First-principles data

We ran PBEsol on rescaled r²SCAN geometries on the substitutional Ta-P pair (both on Cu sites) in Cu (Fm-3m) (108-site supercell, pair separation 2.52 Å, lattice-site separation 2.53 Å, 4 common host neighbors) (remark: the same calculation in r2SCAN missed its lab check on indium's pairs in Cu and Ag) and found that its binding energy (positive if they attract) is 0.296 eV. When the C-O pair (C off-centre on a vacant Ni site and O off-centre on a vacant Ni site) in NiAl (Pm-3m) (CsCl type structure, 108-site supercell, 2.76 Å apart, on lattice sites 2.86 Å apart, sharing 2 host neighbours, C beside 1 Ni and 4 Al, O beside 4 Al and 1 Ni) is calculated with DFT (r2SCAN) (remark: not checked against measurements; the lone C has another site of nearly the same energy; may include binding to the vacancies beside the guests), the binding energy (positive if they attract) is 0.428 eV. We ran PBEsol on rescaled r²SCAN geometries on a pair of substitutional copper (replacing molybdenum) and interstitial nitrogen atoms in Mo (Im-3m) (108-atom host supercell) (remark: not checked against measurements; the interaction reaches far, so further shells and periodic images may matter) and found that its binding energy (of the most stable configuration found, positive if they attract) is 0.786 eV. When the F-N pair (F off-centre on a vacant Ru site and interstitial N) in hexagonal elemental ruthenium (P6_3/mmc) (96-site supercell, F–N distance 2.42 Å, no shared host neighbors, F coordinated by 3 Ru and N by 5 Ru) is calculated with RPBE on rescaled r²SCAN geometries (remark: not checked against measurements; may include binding to the vacancy beside F; the interaction reaches far, so further shells and periodic images may matter), the binding energy (positive if they attract) is 1.210 eV.